Calculated properties

Crystal	Case	Method	Remark	Result
a-Si3N4 with 4.3 NH2/nm² and 4.3 NH/nm²	reaction [C4H11N]* + MoCl5 → [C4H11N]·MoCl5 at a full inhibitor layer of butylamine (bound by BuNH2 → C4H11N*; 1.7 per nm²), 1.16 nm² cell, gas at 10 Pa	transition-state theory on r2SCAN+rVV10	not checked against measurements; an unconfirmed saddle; its edge-sharing tetrahedra may be unusually reactive; one patch of a glass that a learned potential made; the slab has a lower form; with estimated vibrations	base-10 logarithm of the per-site net rate in s⁻¹ at 250 °C, assuming no competing reactions -1.7; base-10 logarithm of the per-site net rate in s⁻¹ at 400 °C, assuming no competing reactions 1.6; base-10 logarithm of the per-site net rate in s⁻¹ at 550 °C, assuming no competing reactions 3.2
methylated amorphous SiO2 with 2.8 Si-CH3/nm² and 1.4 OH/nm² (model of SiOCH)	reaction [C4H10O3Si]H* + RuO4 → [C4H10O3Si]ORuO2(OH)* at a full inhibitor layer of butyltrihydroxysilane (bound by Si(nBu)(OH)3 → SiC4H11O3* + H*; 2.8 per nm²), 1.45 nm² cell, gas at 10 Pa	transition-state theory on HSE06-D3(BJ)//r2SCAN+rVV10	not checked against measurements; an unconfirmed saddle; its electronic state is in doubt; one patch of a glass that a learned potential made; the product can fall back, so it assumes a further step that takes 1 s; the slab may have a lower form; with estimated vibrations	base-10 logarithm of the per-site net rate in s⁻¹ at 150 °C, assuming no competing reactions -4.1; base-10 logarithm of the per-site net rate in s⁻¹ at 250 °C, assuming no competing reactions -3.1; base-10 logarithm of the per-site net rate in s⁻¹ at 350 °C, assuming no competing reactions -2.5
O-terminated TiN(111) with 1 ML O on the sites of the next N layer and H on 1/3 of the O atoms	reaction O-H* + RuCpEt(CO)2 → O-Ru(C5H5)(CO)2* + C2H6 (RuCpEt(CO)2 = dicarbonyl(cyclopentadienyl)(ethyl)ruthenium), 0.93 nm² cell, gas at 10 Pa	transition-state theory on optB88-vdW//r2SCAN+rVV10	r2SCAN+rVV10 missed its lab check on sticking probabilities; a structure isn't fully relaxed; with estimated vibrations	base-10 logarithm of the per-site net rate in s⁻¹ at 150 °C, assuming no competing reactions -20.0; base-10 logarithm of the per-site net rate in s⁻¹ at 250 °C, assuming no competing reactions -16.7; base-10 logarithm of the per-site net rate in s⁻¹ at 350 °C, assuming no competing reactions -14.4; base-10 logarithm of the per-site net rate in s⁻¹ at 450 °C, assuming no competing reactions -12.7
clean Ru(0001) surface	reaction MoOF4 → MoF4* + O*, 1.01 nm² cell, gas at 10 Pa	transition-state theory on rev-vdW-DF2//r2SCAN+rVV10	this method missed its lab check on sticking probabilities; a lower path may exist; a structure isn't fully relaxed; an unconfirmed saddle; its electronic state is in doubt; the adsorbed molecule has a nearly broken bond; the product can fall back, so it assumes a further step that takes 1 s; with estimated vibrations	base-10 logarithm of the per-site net rate in s⁻¹ at 150 °C, assuming no competing reactions -1.8; base-10 logarithm of the per-site net rate in s⁻¹ at 250 °C, assuming no competing reactions -1.3; base-10 logarithm of the per-site net rate in s⁻¹ at 350 °C, assuming no competing reactions -1.1; base-10 logarithm of the per-site net rate in s⁻¹ at 450 °C, assuming no competing reactions -2.1
amorphous Al2O3 with 7.2×10¹⁴ OH/cm²	reaction MoCl5 → MoCl4* + Cl* at a full inhibitor layer of phenol (bound by phenol + OH* → C6H5O* + H2O; 3.6 per nm²), less one molecule per cell,, 1.11 nm² cell, gas at 10 Pa	transition-state theory on rev-vdW-DF2//r2SCAN+rVV10	not checked against measurements; from a constrained structure, not a true saddle; one patch of a glass that a learned potential made; the product can fall back, so it assumes a further step that takes 1 s; the slab has a lower form; with estimated vibrations	base-10 logarithm of the per-site net rate in s⁻¹ at 250 °C, assuming no competing reactions -12.9; base-10 logarithm of the per-site net rate in s⁻¹ at 400 °C, assuming no competing reactions -13.1; base-10 logarithm of the per-site net rate in s⁻¹ at 550 °C, assuming no competing reactions -13.2
amorphous Ta2O5 with 4.7×10¹⁴ OH/cm²	reaction O-H* + Hf(MeCp)2Me2 → O-Hf(MeCp)2Me* + CH4 (Hf(MeCp)2Me2 = dimethylbis(methylcyclopentadienyl)hafnium), 1.27 nm² cell, gas at 10 Pa	transition-state theory on ωB97M-V//r2SCAN+rVV10	r2SCAN+rVV10 missed its lab check on sticking probabilities; one patch of a glass that a learned potential made; the saddle covers only part of the step; the slab has a lower form	base-10 logarithm of the per-site net rate in s⁻¹ at 150 °C, assuming no competing reactions 4.1; base-10 logarithm of the per-site net rate in s⁻¹ at 250 °C, assuming no competing reactions 4.1; base-10 logarithm of the per-site net rate in s⁻¹ at 350 °C, assuming no competing reactions 4.0; base-10 logarithm of the per-site net rate in s⁻¹ at 450 °C, assuming no competing reactions 3.9
clean Cu(111) surface	reaction C4H10O3P* + H2O → BuPO3H2 + OH* at a full inhibitor layer of butylphosphonic acid (bound by BuPO3H2 → PC4H10O3* + ½ H2; 5.4 per nm²), 1.48 nm² cell, gas at 10 Pa	transition-state theory on rev-vdW-DF2//r2SCAN+rVV10	r2SCAN+rVV10 missed its lab check on layers' densities and losses; includes a rearrangement of the surface; other bonds change too	base-10 logarithm of the per-site net rate in s⁻¹ at 150 °C, assuming no competing reactions -8.6; base-10 logarithm of the per-site net rate in s⁻¹ at 250 °C, assuming no competing reactions -6.1; base-10 logarithm of the per-site net rate in s⁻¹ at 350 °C, assuming no competing reactions -4.9; base-10 logarithm of the per-site net rate in s⁻¹ at 450 °C, assuming no competing reactions -4.1
bare W(110)	reaction [C7H5O]* + MoCl5 → Cl* + [C7H5O]MoCl4* at a full inhibitor layer of benzaldehyde (bound by benzaldehyde → C7H5O* + ½ H2; 2.0 per nm²), 1.48 nm² cell, gas at 10 Pa	transition-state theory on rev-vdW-DF2//r2SCAN+rVV10	not checked against measurements; the product can fall back, so it assumes a further step that takes 1 s; with estimated vibrations	base-10 logarithm of the per-site net rate in s⁻¹ at 250 °C, assuming no competing reactions 1.7; base-10 logarithm of the per-site net rate in s⁻¹ at 400 °C, assuming no competing reactions -0.2; base-10 logarithm of the per-site net rate in s⁻¹ at 550 °C, assuming no competing reactions -2.7
amorphous HfO2 with 6.7×10¹⁴ OH/cm²	reaction [C4H12NSi]* + Ru(tmm)(CO)3 → [C4H12NSi]Ru(tmm)(CO)2* + CO (Ru(tmm)(CO)3 = tricarbonyl(trimethylenemethane)ruthenium) at a full inhibitor layer of bis(dimethylamino)dimethylsilane (bound by SiMe2(NMe2)2 + H* → SiC4H12N* + C2H7N; 1.7 per nm²), less one molecule per cell,, 1.19 nm² cell, gas at 10 Pa	transition-state theory on rev-vdW-DF2//r2SCAN+rVV10	not checked against measurements; an unconfirmed saddle; one patch of a glass that a learned potential made; with estimated vibrations	base-10 logarithm of the per-site net rate in s⁻¹ at 150 °C, assuming no competing reactions -20.8; base-10 logarithm of the per-site net rate in s⁻¹ at 250 °C, assuming no competing reactions -16.8; base-10 logarithm of the per-site net rate in s⁻¹ at 350 °C, assuming no competing reactions -14.1
Cu2O(100) with 5.6×10¹⁴ cm⁻² bridging OH (copper native oxide model)	reaction Hf(NMe2)4 → Hf(NMe2)3* + NMe2* (Hf(NMe2)4 = tetrakis(dimethylamido)hafnium) at a full inhibitor layer of 3-hexyne (bound by hexyne + H* → C6H11*; 2.8 per nm²), 1.43 nm² cell, gas at 10 Pa	transition-state theory on rev-vdW-DF2//r2SCAN+rVV10	not checked against measurements; a higher saddle may lie on the way; a product has no bond to the surface, and might desorb; a surface atom is drawn up, over an unknown barrier; an unconfirmed saddle; the product can fall back, so it assumes a further step that takes 1 s; with estimated vibrations	base-10 logarithm of the per-site net rate in s⁻¹ at 150 °C, assuming no competing reactions -31.1; base-10 logarithm of the per-site net rate in s⁻¹ at 250 °C, assuming no competing reactions -27.0; base-10 logarithm of the per-site net rate in s⁻¹ at 350 °C, assuming no competing reactions -25.5
amorphous TiO2 with 4.1×10¹⁴ OH/cm²	reaction O-H* + Mo(cht)(CO)3 → O-Mo(CO)3(cht·H)* (Mo(cht)(CO)3 = tricarbonyl(cycloheptatriene)molybdenum), 1.46 nm² cell, gas at 10 Pa	transition-state theory on r2SCAN+rVV10	this method missed its lab check on sticking probabilities; one patch of a glass that a learned potential made; the product can fall back, so it assumes a further step that takes 1 s	base-10 logarithm of the per-site net rate in s⁻¹ at 150 °C, assuming no competing reactions -4.7; base-10 logarithm of the per-site net rate in s⁻¹ at 250 °C, assuming no competing reactions -6.7; base-10 logarithm of the per-site net rate in s⁻¹ at 350 °C, assuming no competing reactions -8.1; base-10 logarithm of the per-site net rate in s⁻¹ at 450 °C, assuming no competing reactions -9.1
bare Mo(110)	reaction SiMe2(nBu)(NMe2) → SiMe2(nBu)* + NMe2* (SiMe2(nBu)(NMe2) = butyl(dimethylamino)dimethylsilane), 1.12 nm² cell, gas at 10 Pa	transition-state theory on r2SCAN+rVV10	this method missed its lab check on sticking probabilities; crowded by its periodic images; the product can fall back, so it assumes a further step that takes 1 s; with estimated vibrations	base-10 logarithm of the per-site net rate in s⁻¹ at 150 °C, assuming no competing reactions 4.3; base-10 logarithm of the per-site net rate in s⁻¹ at 250 °C, assuming no competing reactions 4.3; base-10 logarithm of the per-site net rate in s⁻¹ at 350 °C, assuming no competing reactions 3.0; base-10 logarithm of the per-site net rate in s⁻¹ at 450 °C, assuming no competing reactions 0.3
w-CoO(0001) with a bridging OH density of 5.7 × 10¹⁴ cm⁻² (Co native oxide model)	reaction O-H* + Hf(NMe2)4 → O-Hf(NMe2)3* + HNMe2 (Hf(NMe2)4 = tetrakis(dimethylamido)hafnium) at a full inhibitor layer of butanethiol (bound by BuSH + OH* → C4H9S* + H2O; 5.7 per nm²), less one molecule per cell,, 1.40 nm² cell, gas at 10 Pa	transition-state theory on optB88-vdW//r2SCAN+rVV10	not checked against measurements; from a constrained structure, not a true saddle; the final products' energy is unknown; this method nearly closes the oxide's gap; with estimated vibrations	base-10 logarithm of the per-site net rate in s⁻¹ at 150 °C, assuming no competing reactions -41.2; base-10 logarithm of the per-site net rate in s⁻¹ at 250 °C, assuming no competing reactions -34.4; base-10 logarithm of the per-site net rate in s⁻¹ at 350 °C, assuming no competing reactions -29.7
Si(110), with one H on each top Si atom	reaction Si-H* + SiCl4 → Si-Cl* + SiHCl3, 1.25 nm² cell, gas at 10 Pa	transition-state theory on HSE06-D3(BJ)//r2SCAN+rVV10	r2SCAN+rVV10 missed its lab check on sticking probabilities	base-10 logarithm of the per-site net rate in s⁻¹ at 150 °C, assuming no competing reactions -18.1; base-10 logarithm of the per-site net rate in s⁻¹ at 250 °C, assuming no competing reactions -14.6; base-10 logarithm of the per-site net rate in s⁻¹ at 350 °C, assuming no competing reactions -12.2; base-10 logarithm of the per-site net rate in s⁻¹ at 450 °C, assuming no competing reactions -10.5
hydroxylated monoclinic ZrO2(-111), with 4.5 bridging OH per nm²	reaction Zr(NMe2)4 → Zr(NMe2)3* + NMe2* (Zr(NMe2)4 = tetrakis(dimethylamido)zirconium) at a full inhibitor layer of (dimethylamino)trimethylsilane (bound by SiMe3(NMe2) + H* → SiC3H9* + C2H7N; 3.0 per nm²), less one molecule per cell,, 1.33 nm² cell, gas at 10 Pa	transition-state theory on rev-vdW-DF2//r2SCAN+rVV10	not checked against measurements; from a constrained structure, not a true saddle; other bonds change too; the product can fall back, so it assumes a further step that takes 1 s; with estimated vibrations	base-10 logarithm of the per-site net rate in s⁻¹ at 150 °C, assuming no competing reactions -9.9; base-10 logarithm of the per-site net rate in s⁻¹ at 250 °C, assuming no competing reactions -10.9; base-10 logarithm of the per-site net rate in s⁻¹ at 350 °C, assuming no competing reactions -12.5
bare C54 TiSi2(001) surface	reaction HfCl4 → HfCl3* + Cl* at a full inhibitor layer of butanethiol (bound by BuSH → C4H9S* + H*; 5.1 per nm²), 1.57 nm² cell, gas at 10 Pa	transition-state theory on rev-vdW-DF2//r2SCAN+rVV10	not checked against measurements; an unconfirmed saddle; other bonds change too; the inhibitors move aside, over an unknown barrier; the product can fall back, so it assumes a further step that takes 1 s; the slab has a lower form; with estimated vibrations	base-10 logarithm of the per-site net rate in s⁻¹ at 150 °C, assuming no competing reactions -30.5; base-10 logarithm of the per-site net rate in s⁻¹ at 250 °C, assuming no competing reactions -27.3; base-10 logarithm of the per-site net rate in s⁻¹ at 350 °C, assuming no competing reactions -25.1